Computed values

crystal & space group & theory & result \\
\hline
Ca2AuGa4Al3 & P-4m2, #115 & r2SCAN & enthalpy of formation -0.43 eV/atom \\
Al2BiSb & I-42d, #122 & r²SCAN shifted to the HSE06 gap + SOC & ordinary-ray index of refraction at a wavelength of 589 nm 4.42; index of refraction for c-polarized light (589 nm) 4.37 \\
WMoCr4 & F-43m & r2SCAN & absorption cross section per unit volume of a small sphere in water from 400 to 700 nm 8.1 μm²/μm³; absorption cross section per unit volume of a small sphere in water from 700 to 1350 nm 3.2 μm²/μm³ \\
Na2TlReCl8 & P2/m, #10 & r²SCAN+rVV10 & magnetic moment per atom 0.00 μ_B/atom \\
Sr2Mg5Ag4 & Immm & r2SCAN & mean atomic volume 24.2 Å³ per atom \\
rubidium monofluorophosphate & Pnma, #62 & r2SCAN & electron band mass 0.49 mₑ \\
Ca5Pd6Ge6 & Im-3m, #229 & r2SCAN & bare conduction-electron plasma energy Ep 3.90 eV; lowest bulk plasmon energy 13.98 eV; αs (opaque sample) 51 %; light transmittance τv of a 10 nm layer 26 %; average interband dielectric loss factor ε″ over the 800–2500 nm band 19 \\
PdGa2 & Fm-3m, #225 & r2SCAN & ⟨q_Bader⟩(Pd) -0.96 e; ⟨q_Bader⟩(Ga) 0.48 e \\
Li3NdPm2Te6 & C2/m, #12 & r²SCAN+rVV10 & electron DOS effective mass 1.0 mₑ; Nc at room temperature 2.6e+19 cm^-3; CB1–CB2 separation 0.39 eV; mh 0.52 mₑ; density of states effective mass of holes 0.96 mₑ; Nv at room temperature 2.3e+19 cm^-3 \\
Ca2PdInO6 & P21/c, #14 & r2SCAN & palladium 4d occupation number per atom 7.7; occupied Pd 4d band centre relative to EF -4.02 eV; indium 5s occupation number per atom 0.5; occupied In 5s band centre relative to EF -5.27 eV; indium 5p occupation number per atom 0.7; occupied In 5p band centre relative to EF -3.34 eV \\
Rb2PdI2Cl2 & Pmm2, #25 & r²SCAN+rVV10 & enthalpy of formation -1.37 eV/atom \\
Ca3Mg4Rh4 & Immm, #71 & r2SCAN & imaginary part of the interband dielectric function at 0.5 eV 54; imaginary part of the interband dielectric function at 0.75 eV 47; imaginary part of the interband dielectric function at 1 eV 35; imaginary part of the interband dielectric function at 1.25 eV 32; imaginary part of the interband dielectric function at 1.5 eV 21; imaginary part of the interband dielectric function at 2 eV 16 \\
Sc2NbNi9 & P4/mmm, #123 & r2SCAN & magnetic moment per atom 0.02 μ_B/atom \\
FeCo3 & Imma, #74 & r2SCAN & magnetic moment at the Fe site 3.02 μB \\
Ca2Ru2B2C & C2/m, #12 & r2SCAN & size of the Ru NMR quadrupolar coupling CQ 102 MHz; highest ν_NQR(Ru) 30.7 MHz; principal EFG component Vzz at the B site 1.27 ×10²¹ V/m²; ηQ(B) 0.96; size of the B NMR quadrupolar coupling CQ 1.25 MHz; highest ν_NQR(B) 0.714 MHz \\
Sr2CuAl2 & Immm, #71 & r2SCAN & enthalpy of formation -0.16 eV/atom \\